DFT results

1T-hafnium(IV) selenide in P-3m1
functional: LDA
remark: doubtful: the gap is so narrow that the bands may be crossed or inverted
theoretical bandgap energy: 0.03 eV
measured: band gap = 1.1 eV

BaB2MnO6 in R-3c
functional: PBE+U
lattice parameter a: 4.913 Å
c lattice constant: 34.92 Å

FeNi2Ge in P4/mmm, +1% biaxial strain in the (001) plane
functional: LDA (VWN)
remark: not the ground state
magnetization M: 0.57 μB/atom

Co2Si in Pnma, no spin
functional: PBEsol
DOS near EF (about ±0.4 eV): 1.047 states/eV per atom

EuCrPb3 in Pbcm
functional: PBE+U
formation energy per atom: 0.08 eV per atom

HfZrN2 in Pmmn, +2% biaxial strain in the (001) plane
functional: SevenNet-0 (machine-learned potential)
mean atomic volume: 12.2 Å³/atom

Ge2SbAsTe5 in P3m1, (0001) biaxial strain, ε∥ = +1.6%, ε⊥ = 0
functional: HSE06@PBE
theoretical direct band gap: 0.612 eV

NaY2FeO6 in R-3
functional: LDA
mean atomic volume: 11.0 Å³/atom

Cs2PbZnBr6 in I4/m
functional: PET-OMat-S+D3(BJ) (machine-learned potential)
compression modulus: 25 GPa

Bi2S3, sheet
functional: HSE06@PBE
theoretical direct band gap: 2.298 eV

SnSiS2Se2, freestanding sheet, isotropic in-plane strain of -1.2%
functional: SCAN
theoretical direct band gap: 0.999 eV

BiMnO3 in R3m
functional: rev-vdW-DF2
maximum site-projected spin moment: 3.634 μ_B
measured: BiMnO3 (monoclinic perovskite, C2): ordered moment = 3.2 μB (for Mn, 20 K, neutron powder diffraction)

layered lithium cobalt dioxide
functional: BLYP
hole effective mass (harmonic mean over directions): 4.000 m_e

Y2GaAlO6 in R3
functional: PBEsol
formation energy per atom: -3.02 eV per atom

AgHgAsO3 in Cc
functional: r²SCAN+D3(BJ)
mean atomic volume: 14.7 Å³/atom

indium monoantimonide
functional: PBEsol
total energy with respect to the NaCl-type structure: -84.00 meV atom⁻¹